[optB88-vdW//rev-vdW-DF2] SiH3N(CH3)2 adsorbed on Si-terminated PtSi(011) (axes b < a < c) precovered with 15.8 Si per nm², periodic surface cell of 1.58 square nanometres (remark: the same calculation in rev-vdW-DF2 missed its lab check on clean surfaces; the surface itself rearranges; the search may have missed a lower arrangement of the layer): adsorption energy (negative values indicate binding) = -1.20 eV, shift in adsorption energy vs. the clean surface (positive if weaker) = 0.23 eV
[PBEsol on HSE06 geometries] α-alumina (R-3c, No. 167), Cu_i-Ca_Al, charge +2, spin 1, about C1 symmetry, nucleus: Cu with 6 O at 1.87 to 1.92 Å and 1 Al at 2.27 Å, part of the defect and with the most spin (remark: not checked against measurements): CQ(⁶³Cu) = 11.3 MHz
[r2SCAN+rVV10] shorted capacitor of tetragonal (P4mm) BaTiO3 (001) between Ru(0001) electrodes, 11 cation planes thick, ending in BaO, hcp Ru strained to fit the film, single domain, at the interface that the polarization points away from (remark: not checked against measurements; an interface reacted): interfacial separation (outermost film cations to first electrode plane) = 3.16 Å, rumpling of the electrode's first atomic plane = 0.37 Å, total Bader charge in the interface-side half of the electrode slab = 0.51 e/nm², mean Bader charge q_Bader of the film's outermost O = -1.18 e, maximum protrusion of film oxygen beyond the film's outermost cations = 1.79 Å
[DFT (r2SCAN)] amorphous In-Ga-Zn-O (In:Ga:Zn = 1:3:6), O atom (bonded to 2 Ga and 1 Zn; 3.70 Å from the defect) at interstitial H (charge +1; as a hydroxyl; nearest metals Ga at 2.4 Å, Ga at 2.5 Å, Zn at 2.6 Å, Zn at 2.7 Å and Ga at 2.9 Å) (remark: such values missed their lab check; a learned potential made the glass): oxygen-17 quadrupolar coupling C_Q = 5.21 MHz, quadrupolar asymmetry parameter ηQ = 0.65
[PBEsol ΔSCF on r2SCAN+rVV10 geometries] clean (001) face of TiSi2 in the C54 structure, Cl atom (in Cl3W; bonded to W, and to Ti of the surface; one of 2 alike) of reacted WCl6 (split into Cl3W (on Si and Ti) and 3 × Cl (on Ti)), adsorption density 0.64 nm⁻² (remark: not checked against measurements; the thin slab distorts; the surface is metastable, as it has a lower form; other products may be lower): ΔBE(Cl 2p3/2) vs. Cl bonded to W in WCl6(g) (adsorbate-free surface work function Φ added) = -2.71 eV
[binary-encounter-Bethe (BEB) theory on G0W0 levels//ωB97X-D3(BJ)] gaseous NbOBr3, name: tribromooxoniobium (remark: not checked against measurements): total ionisation cross section σ_ion for 100 eV electrons = 17.0 Å², total ionisation cross section σ_ion for 200 eV electrons = 13.2 Å², total ionisation cross section σ_ion for 500 eV electrons = 7.58 Å², total ionisation cross section σ_ion for 1000 eV electrons = 4.56 Å²
[HSE06 on r2SCAN geometries] amorphous In-Ga-Zn-O (In:Ga:Zn = 10:1:1), In atom (bonded to 6 O; 3.64 Å from the defect) at an O vacancy with one H 2.5 Å away (charge -1; as H on metal; the missing O was bonded to 2 In and 1 Ga; the metals nearest to the vacant site are In at 1.4 Å, Ga at 1.6 Å, In at 2.2 Å, In at 3.2 Å and In at 3.5 Å) (remark: such values missed their lab check, which had only other elements; a learned potential made the glass; metals trap two of the electrons, and in HSE06 such forms are almost never as stable as charge +1): C_Q(¹¹⁵In) = -211 MHz
[DD-r2SCAN] rutile germanium dioxide (P4_2/mnm, No. 136), Au_Ge, global-minimum configuration found for each charge state (remark: not checked against measurements): (0/-) acceptor level above the valence band = 3.19 eV, pressure coefficient of ε(0/-1) − EV = 14 meV/GPa, pressure coefficient of the depth of the (0/-1) charge transition level below the conduction band edge = 38 meV/GPa
[B2GP-PLYP-D3(BJ)//ωB97X-D3(BJ)] fragmentation of an isolated La(OAc)3 molecule into La(OAc)2⁻ and OAc upon electron attachment (remark: not checked against measurements): thermodynamic threshold (T = 0 K) = 5.58 eV
[RPBE] grain-boundary diffusion of In along the Σ11 (113)[1-10] symmetric tilt boundary of fcc Ir (remark: the same calculation in r2SCAN missed its lab check): activation energy for diffusion along [1-10] (including any defect formation energy) = 2.55 eV, activation energy for diffusion along [33-2] (including any defect formation energy) = 3.38 eV, activation energy difference relative to bulk diffusion, along the easiest direction = -1.12 eV, activation energy in the easiest direction minus the bulk value, plus the segregation energy = -1.58 eV
[rev-vdW-DF2//r2SCAN+rVV10] GaAs(110) + 1.5 F/nm² (adsorbed on the bare surface), reaction 1/2 F2(g) → F(surface), in-plane supercell area: 1.35 nm2 (remark: r2SCAN+rVV10 missed its lab check on metals; a rebuilt layer, which a real surface needn't reach): mean reaction energy between zero coverage and this coverage = -3.11 eV
[LAK ΔSCF on r2SCAN geometries] amorphous InGaZnO4, In atom (with a share of the trapped electrons; neighbours O at 2.10, 2.21, 2.34 and 2.41 Å; nearest metal In at 2.98 Å; 2.09 Å from the defect) at an O vacancy with one H 4.1 Å away (charge -1; as H on metal; the missing O was bonded to 2 Ga and 1 Zn; the metals nearest to the vacant site are In at 2.0 Å, In at 2.1 Å, In at 2.4 Å, Ga at 2.8 Å and Ga at 3.5 Å) (remark: not checked against measurements; a learned potential made the glass; it may ionize in a larger cell; metals trap two of the electrons, and in HSE06 such forms are almost never as stable as charge +1; without the cell's charged background, about 0.2 eV higher per unit of positive charge): In 3d binding energy relative to the average for indium in the defect-free film = -0.88 eV
[HSE06-D3(BJ)//r2SCAN+rVV10] H-Ge(100) surface (2×1, 1 H on each dimer atom), etch step (*Ge)2(*GeH)Ge(NH2) + HCl(g) → (*Ge)2GeCl(NH2) + *GeH2 (HCl breaking the Ge-Ge dimer bond), lateral cell size: 1.28 nm² (remark: its k-points omit Γ, so the gap may be too wide): computed Eg of the thin slab before reaction, surface states included = 1.75 eV, highest occupied level of the slab relative to the vacuum level before reaction = -4.94 eV, LUMO level of the slab before the etch step (E_vac = 0) = -3.19 eV, computed HOMO–LUMO gap of the thin slab at the transition state, including surface states = 1.77 eV, computed gap between the highest occupied and lowest unoccupied levels of the thin slab with adsorbed products, including surface states = 1.86 eV
[PBEsol on r2SCAN geometries] tetragonal Ru2Al3 (I4/mmm, No. 139), Fe_Al, lowest-energy inequivalent site, rich limits bounded by the elemental phases or spontaneous vacancy formation, competing compounds not considered (remark: not checked against measurements): solution energy of Fe under Ru-rich conditions, relative to bulk Fe = 0.47 eV, solution energy of Fe under Al-rich conditions, relative to bulk Fe = 1.59 eV
[hybrid DFT (HSE06)] diamond cubic Si (Fd-3m), C on Si's site next to interstitial F, net spin 0 μB at charge +1 and 1 μB at charge 0 (remark: one charge is never the lowest (negative U); from an extrapolated curve; such barriers missed their lab check, and real ones can be far lower): classical electron capture barrier at charge +1 from the configuration coordinate diagram = 0.00 eV, Eb,p (classical, CC diagram, q = 0 before capture) = 0.56 eV
[r2SCAN-D4/SMD//B3LYP-D4 with 12 explicit outer waters] [In(H2O)6]³⁺ + CN⁻ ⇌ [In(CN)(H2O)5]²⁺ + H2O in water, ligand, in any protonation state: cyanide (remark: the same calculation in ωB97M-V/SMD missed its lab check; the method's mean absolute error on like measurements is 2.9 log units): lg K for complex formation at 25 °C = 8.3